DFT-r2SCAN run on trigonal EuHf17(CN2)9N17F [P3m1] (remark: the magnetic order is undecided) finished: largest local moment = 6.56 μ_B, μ_0M_s = 0.10 T, lowest energy among non-FM spin configurations, referenced to FM = 0.0 meV per magnetic atom
B3LYP run on monoclinic Sn12Ge11TeO48 [P2/m] finished: calculated band gap including spin-orbit coupling = 1.87 eV, signed distance to the hull of all other phases (positive above) = 104 meV atom⁻¹
DD-RSH-CAM with spin-orbit coupling run on tetragonal BaSrCaH4Cl2 [I4mm] finished: calculated E_gap = 4.67 eV
r2SCAN+U run on triclinic MnFeTi2O6 [P1] finished: overpotential for water oxidation to O₂ = 0.45 V, free energy change from *OH to *O = 1.68 eV, free energy of adsorption ΔG_ads of OH = 1.53 eV, absolute difference between 1.6 eV and the free energy change of the OH-to-O step = 0.08 eV